Computed values

According to RPBE on rescaled r²SCAN geometries, N diffusing interstitially in tungsten disilicide in I4/mmm (remark: not checked against measurements) has a migration barrier for diffusion in three dimensions (without zero-point energy) of 1.62 eV and a migration barrier for diffusion in three dimensions (with zero-point energy from r2SCAN) of 1.57 eV.